DFT results

formula; space group; case; expt.; theory; result
titanium(IV) oxide (TiO₂); Fm-3m, #225; at the lattice parameters of ZrO₂; unstrained TiO2 (rutile, P42/mnm): Poisson's ratio 0.28; DFT-PBEsol; ν_VRH 0.313
ordered Ge₀.₅Si₅.₅C; R3m, #160; (0001)-plane biaxial strain: +1.2%; -; DFT-PBEsol; "a-axis length 3.675 Å; cell length c 63.20 Å; crystal density 2.733 g/cm3; ⟨dNN⟩ 2.173 Å; shortest Ge nearest-neighbour distance 2.315 Å; first-shell Ge bond distance (max.) 2.377 Å"
ordered Zn₀.₂₅Cd₀.₇₅Se; I-42m, #121; -; -; PBE+D3(BJ); calculated band gap 0.69 eV
In₂GeHfO₇; Cm, #8; -; -; SevenNet-0 (machine-learned potential); E_f -2.13 eV atom⁻¹